Task: estimate the PBEsol result for the (11-20) surface of GaAlNAs [P3m1] (7.1 Å film).
Answer: ionization potential 5.0 eV